[r²SCAN] Ca2CrRe2O12 [Pba2]: magnetic moment = 0.00 μB per atom
[r²SCAN] ScIr3B [P-6m2]: magnetic moment = 0.00 μB per atom
[r²SCAN] CrV3N4 [P-6m2]: magnetic moment = 0.00 μB per atom
[r²SCAN] TiW2C3 [R-3m]: magnetic moment = 0.00 μB per atom
[r²SCAN] Na2Mg2Al(PO4)3 [Iba2]: magnetic moment = 0.00 μB per atom
[r²SCAN+rVV10] SrCuAsF [P4/nmm]: magnetic moment = 0.00 μB per atom
[r²SCAN] La2HfTiO7 [Ima2]: magnetic moment = 0.00 μB per atom
[r²SCAN+rVV10] 1T'''-molybdenum disulfide: magnetic moment = 0.00 μB per atom
[r²SCAN] Ta8MoGa2Sn [P-3m1]: magnetic moment = 0.00 μB per atom
[r²SCAN] Th6Mn23-type Hf6Co23 (remark: the magnetic order is undecided): magnetic moment = 1.14 μB per atom; vs observed: saturation moment per atom = 0.523 μB (Th6Mn23 type)
[r²SCAN0] Ba2Si5O12 [P2_13]: magnetic moment = 0.00 μB per atom
[r²SCAN] SiAsS [Pnma]: magnetic moment = 0.00 μB per atom
[r²SCAN+rVV10] Cu2HgSnTe3S [Cm]: magnetic moment = 0.00 μB per atom
[r²SCAN] Mg8Cu8GaSn7 [F-43m]: magnetic moment = 0.00 μB per atom
[r²SCAN] TiRu3O8 [P2_1/c]: magnetic moment = 0.00 μB per atom
[r²SCAN] Sc2BeB3 [P6/mmm]: magnetic moment = 0.00 μB per atom
[r²SCAN] Al32O47 [P1]: magnetic moment = 0.00 μB per atom
[r²SCAN+U+rVV10] Co7Si6O12Cl14 [P-3]: magnetic moment = 0.00 μB per atom
[r²SCAN] Ga4BiSb3 [R3m]: magnetic moment = 0.00 μB per atom
[r²SCAN+rVV10] LiTaOsSn [F-43m]: magnetic moment = 0.00 μB per atom
[HSE] GeSi7C8 [P3m1]: magnetic moment = 0.00 μB per atom
[r²SCAN+U] magnesium dimolybdate (MgMo2O7) [P2_1/c]: magnetic moment = 0.00 μB per atom
[r²SCAN] Cs3WO3N [P2_13]: magnetic moment = 0.00 μB per atom
[r²SCAN] HfTi4N5 [I4/mmm]: magnetic moment = 0.00 μB per atom
[r²SCAN] Ca2Ni9Ga8 [R-3m]: magnetic moment = 0.00 μB per atom
[r²SCAN] CaSn2As2 [R-3m]: magnetic moment = 0.00 μB per atom
[r²SCAN+rVV10] Cs2SbAs [P2_12_12_1]: magnetic moment = 0.00 μB per atom
[GGA-PBEsol] Ta2OsAl3 [P6_3/mmc]: magnetic moment = 0.00 μB per atom
[r²SCAN] Pa2FeB10 [Pbam]: magnetic moment = 0.00 μB per atom
[r²SCAN] Fe3Zn [Fm-3m]: magnetic moment = 1.98 μB per atom
[r²SCAN] BaYb3O4 [R-3m] (remark: the magnetic order is undecided): magnetic moment = 0.00 μB per atom
[r²SCAN+rVV10] Pr4InTe3 [Pm-3m] (remark: 4f moments left out): magnetic moment = 0.00 μB per atom